Simulation summary

Calculations on H migration by the interstitial mechanism in wurtzite AlN in P63mc (path: the lowest for long-range travel within one plane, charge +1) with HSE06 hybrid DFT (remark: a rival form or path lies close; not checked against measurements) yield a lowest principal value of the saddle's elastic dipole less the ground state's orientation average (positive if it expands the crystal) of -11.9 eV, a middle principal value of the saddle's elastic dipole less the ground state's orientation average (positive if it expands the crystal) of -2.7 eV and a highest principal value of the saddle's elastic dipole less the ground state's orientation average (positive if it expands the crystal) of -1.2 eV. With HSE06 hybrid DFT, we obtain for As migration by the interstitial mechanism in diamond cubic Si in Fd-3m (path: the lowest for long-range travel, charge -1) (remark: the same calculation in r2SCAN missed its lab check) a lowest principal value of the saddle's elastic dipole less the ground state's orientation average (positive if it expands the crystal) of -7.0 eV, a middle principal value of the saddle's elastic dipole less the ground state's orientation average (positive if it expands the crystal) of -3.6 eV and a highest principal value of the saddle's elastic dipole less the ground state's orientation average (positive if it expands the crystal) of 12.4 eV.